According to GFN1-xTB (tight binding), ordered Ge0.375Sn0.375Si0.25 [Cm, No. 8] (at 1.5 GPa) has an average volume per atom of 26.9 Å³/atom.